Computed values

HfTaN3 (Pnma), (101) surface
functional: r2SCAN
VBM depth below vacuum: 6.05 eV

Pd2Pt2In (C2/c)
functional: r2SCAN
ρ: 14.97 g/cm³
energy relative to the most stable decomposition products: 50 meV per atom
cohesive energy of the solid: 4.74 eV per atom
electronic density of states at the Fermi level N(EF): 0.61 per eV per atom

Sr3As2 (Cmcm), no spin
functional: r2SCAN
calculated smallest direct gap: 1.07 eV

NpPd2Sb (Fm-3m)
functional: r²SCAN+rVV10
maximum atomic magnetic moment μ_max: 3.57 μB
net magnetization: 0.00 T
modulus of the electron spin polarization P(EF): 0.00 %
lowest energy among non-FM spin configurations, referenced to FM: -36 meV per magnetic atom

Y3AlSb4 (P3m1)
functional: r²SCAN+rVV10
magnetic moment per atom: 0.00 Bohr magnetons per atom

TcNi2B2 (C2/m)
functional: r2SCAN
ρ: 8.61 g/cm³
energy relative to the most stable decomposition products: 52 meV per atom
cohesive energy of the solid: 5.88 eV per atom
electronic density of states at the Fermi level N(EF): 0.47 per eV per atom

Mg3BeFe8O16 (P63mc)
functional: r2SCAN
bulk modulus B: 178 GPa

Heusler Fe2TiSi
functional: r2SCAN
ρ: 6.93 g/cm³
energy relative to the most stable decomposition products: -37 meV per atom
cohesive energy of the solid: 5.20 eV per atom

NaFe6P4 (P-6m2)
functional: r2SCAN
mean atomic volume: 12.4 Å3/atom

B2SF4 (C2)
functional: r²SCAN+rVV10
mean atomic volume: 15.2 Å3/atom

K2Cu2TiTe4 (P42/mcm)
functional: r2SCAN
rigidity modulus: 13 GPa
E: 33 GPa

ordered CsGe0.5Si0.5 (C2/c)
functional: r2SCAN
ρ: 3.78 g/cm³

Al2Hf3N5 (P3m1)
functional: r2SCAN
heat of formation: -1.78 eV per atom

Fe3Si (Pm-3n)
functional: r2SCAN
ρ: 6.99 g/cm³
energy relative to the most stable decomposition products: -28 meV per atom
cohesive energy of the solid: 4.88 eV per atom
electronic density of states at the Fermi level N(EF): 0.39 per eV per atom
experiment: Fe3Si (Fm-3m): density 7.191 g/cm³ (single crystal, 293 K)

β-Bi2O3
functional: HSE06
calculated band-gap energy: 2.68 eV
experiment: band gap 2.58 eV (β, tetragonal)

ScTaGe (I4/mmm)
functional: r2SCAN
remark: the magnetic order is undecided
magnetic moment per atom: 0.00 Bohr magnetons per atom